compound & symmetry & case & method & remark & result \\
\hline
gaseous SbH2(OtBu) & - & name: (tert-butoxo)dihydridoantimony & binary-encounter-Bethe (BEB) theory on G0W0 levels//ωB97X-D3(BJ) & not checked against measurements & ⟨σ$_{ion}$ v⟩ for Maxwellian electrons at kT_e = 2 eV 4.7e-16 m³/s; ⟨σ$_{ion}$ v⟩ for Maxwellian electrons at kT_e = 3 eV 3.9e-15 m³/s; ⟨σ$_{ion}$ v⟩ for Maxwellian electrons at kT_e = 5 eV 2.6e-14 m³/s; ⟨σ$_{ion}$ v⟩ for Maxwellian electrons at kT_e = 10 eV 1.3e-13 m³/s \\
ZrSiO4 & I41/amd & interstitial Ti & HSE06 hybrid DFT & a lower state may be missing; a charge may not be stable; the carriers may be the host's own; this method missed its lab check & lowest charge state that is stable -2 e \\
reactant complex of the gas-phase oxidative addition Rh(hfac)(CO) + N2H4 → Rh(hfac)(NH2)2(CO) & - & singlet; hfac: hexafluoroacetylacetonate & r2SCAN-D4//ωB97X-D3(BJ) & not checked against measurements & enthalpy relative to the separated reactants at 298 K -201.3 kJ mol⁻¹ \\
extra Ir atom in amorphous SiOₓ with x = 1.5 & - & E$_F$ at midgap & r2SCAN meta-GGA & not checked against measurements; the glass is a bond-switching model; no lower charge was tried & thermodynamically stable charge state 0.00 e \\